Calculated properties

compound, space group, case, method, remark, result
Ti-Cu-Pt-Al compound Ti₂CuPtAl₄, "P4/mmm, tetragonal", -, PBEsol, -, energy of mixing from TiCuAl2 and TiPtAl2 in the P4/mmm structure -28.14 meV/atom
La₄AlIn₃O₄ (lanthanum aluminum indium oxide), "I4mm, tetragonal", -, r2SCAN, -, formation energy -2.26 eV per atom
K4RhO5, I4, "neutral Cu interstitial, 30-atom cell, from the pure elements", PBEsol, -, formation energy 0.82 eV
Zr₅Si₃N, "P6₃/mcm, hexagonal", "Hf_Zr defect (8-fold site), substitution level 1/20", PBEsol, -, density of states within about 0.4 eV of the Fermi level 0.437 states/eV per atom
Ta₅S₈ (tantalum sulfide), "C2/m, monoclinic", "sheet, layer number N = 1", r2SCAN+D3(BJ), -, mean distance to the nearest neighbour 2.452 Å; height between the outermost atoms 9.548 Å; lattice constant a 3.253 Å; lattice constant b 5.752 Å
BaOsCoO₆ (barium osmium cobalt oxide), "P312, trigonal", "neutral V_O defect, supercell of 27 atoms", vdW-DF2, -, computed gap between filled and empty levels 0.085 eV
Sc-Cu-In compound ScCu₄In, "F-43m, cubic", -, HSE06, doubtful, density of states within about 0.4 eV of the Fermi level 0.193 states/eV per atom
Sc2NbSi2, P4/mbm, "Hf substituting for Sc, 1 in 12", r2SCAN, -, lattice constant a 6.887 Å; lattice constant c 3.770 Å; mean distance from the doped site to its 6 nearest neighbours 2.780 Å; change in volume per atom -0.378 %
K2CdPbO4, P2/m, "neutral K vacancy (site 1 of 2), 32-atom cell, from the pure elements", AM05, doubtful: it includes the strain energy of another functional's geometry, formation energy 2.93 eV
Ca-Cd-Bi compound Ca₂CdBi₂, "Cmc2₁, orthorhombic", "(100) slab, 9.5-Å-thick slab", PBEsol+D3(BJ), -, electron affinity 3.66 eV
PtSnSe (platinum tin selenide), "Pca2₁, orthorhombic", "(100) slab, 12.5-Å-thick slab", optB88-vdW, -, work function 4.85 eV
Ca₂Pd₃Si (calcium palladium silicide), "R-3m, rhombohedral", "Ge_Si defect, substitution level 1/4", r2SCAN, -, substitution energy 0.07 eV
Cr₅MgTeSe₇, "R3m, rhombohedral", -, SevenNet-0 (machine-learned potential), -, volume 22.6 Å³ per atom
Y₂NiAs₂ (yttrium nickel arsenide), "P6₃/mmc, hexagonal", -, r2SCAN+rVV10, -, formation energy -1.45 eV per atom
RbI₃ (rubidium iodide), "Pnma, orthorhombic", "(001) slab, 14.7-Å-thick slab", r2SCAN, -, surface energy 0.10 J/m²
RbZnInAs₂ (rubidium zinc indium arsenide), "C2/m, monoclinic", -, SG4, doubtful: it includes the strain energy of another functional's geometry, formation energy -0.27 eV per atom